At the DFT (PBE) level, M'-DyTaO4 shows a mean distance from the Dy site to its 8 nearest neighbours of 2.406 Å.